Simulation summary

the aqueous cleavage of the Ge-Si bond of Ge(SiH3)2F-SiH3 (a cluster model of SiGe) by HF (3 further explicit waters, etchant at 1 mol/L, associative path) was studied in PBE0-D3(BJ)/SMD//B3LYP-D4 (remark: this method missed its lab check; in ωB97M-V/SMD it lies below a neighboring minimum, so is no barrier from that side), where its Gibbs free energy of the first transition state (Ge-F bond formation and H transfer) relative to the separated reactants at 25 °C equals 35.4 kJ mol⁻¹.